Q: What does r2SCAN+SOC give for the (110) surface of AgInSn2 [P4/mmm] (7.0 Å film)?
A: The surface energy is 0.36 J/m².

Task: estimate the LDA result for the (11-20) facet of rhombohedral lead cadmium tin sulfide (Pb2CdSn2S5) [R-3m] (slab thickness = 4.1 Å) (remark: doubtful: it includes the strain energy of another functional's geometry).
Answer: surface energy 0.30 J/m²